Simulation summary

Ni at the fcc Ag Σ5 (310)[001] symmetric tilt GB, substituting for Ag on the boundary plane, one solute atom per 1.07 nm² by DFT-r2SCAN (remark: this method missed its lab check) → E_seg vs. substitutional solute in bulk Ag (E_seg < 0: segregation favored) -0.05 eV